Computed values

formula; symmetry; system; method; remark; result
layered hexagonal (held flat) Al0.75Sc0.25N with O on 6.25% of the anion sites and compensating vacancies on 2.08% of the cation sites; -; clamped to the wurtzite phase's (0001) plane at -1% biaxial strain, one quasi-random Al35Sc12N45O3 cell; LDA; not checked against measurements; "lattice constant a 3.171 Å; unit-cell edge c 4.441 Å"
entrance-channel complex for gas-phase formation of Ni(SiCl3)Cl from NiCl2 and SiCl2 by insertion; -; triplet; ωB97M-V//ωB97X-D3(BJ); not checked against measurements; enthalpy relative to the separated reactants at 298 K -121.2 kJ/mol
TiRu; Pm-3m, cubic; Cl bound to the Ti vacancy, Cl next to 8 Ru and 5 Ti, including the vacancy's formation, Cl taken from HCl with release of H2, removed Ti referred to the pure element; PBEsol on rescaled r2SCAN geometries; not checked against measurements; "solution energy E_sol excluding zero-point energy 5.18 eV; solution energy with zero-point vibrational energy (ZPVE) evaluated at the r2SCAN level 5.16 eV"
amorphous Ga-Zn oxide (Ga:Zn = 1:2); -; "Zn atom (bonded to 4 O; 3.23 Å from the defect) at an O vacancy (charge +2; the missing O was bonded to 4 Zn; nearest metals Zn at 2.4 Å, Zn at 2.5 Å, Zn at 2.7 Å, Zn at 2.8 Å and Zn at 3.2 Å)"; HSE06 on r2SCAN geometries; "such values missed their lab check; a learned potential made the glass"; ⁶⁷Zn quadrupolar coupling constant C_Q 19.1 MHz
reactant complex of the gas-phase protolysis Ta((CH3)3CN)(N(CH3)2)3 + HCOOH → Ta((CH3)3CN)(N(CH3)2)2(HCOO) + HN(CH3)2; -; singlet; PBE0-D3(BJ)//ωB97X-D3(BJ); not checked against measurements; enthalpy relative to the separated reactants at 298 K -47.7 kJ/mol
adsorbate-free InP(111)A in its (2×2) phase; -; "reaction CCl4(g) → CCl3* + Cl* (dissociative adsorption; CCl3 goes to the P atom and Cl to the In atom) at two bonded surface atoms (bare In and bare P), 1.80 nm² cell"; r2SCAN+rVV10; not checked against measurements; "pre-reaction adsorption energy, negative when bound -0.48 eV; ΔE_rxn from the separated reactants to the product -1.15 eV"
extra Ru atom in porous OSG (SiCOH) with CH3:Si = 2:3; -; charge +1, mean over cells; PBEsol on r2SCAN geometries; "not checked against measurements; the glass is a bond-switching model"; E_m for migration 10 Å away from the lowest-energy site 0.80 eV
a-InGaZnO (In:Ga:Zn = 2:3:1); -; "Ga atom (bonded to 4 O; 3.01 Å from the defect) at interstitial H (charge -1; as H on metal; nearest metals Ga at 1.6 Å, Ga at 2.3 Å, Ga at 2.5 Å, Ga at 2.7 Å and Ga at 3.0 Å)"; HSE06 on r2SCAN geometries; "such values missed their lab check; a learned potential made the glass; usually not the lowest form at this charge; the sign means little, as η is near 1"; ⁷¹Ga quadrupole coupling constant (C_Q) 8.5 MHz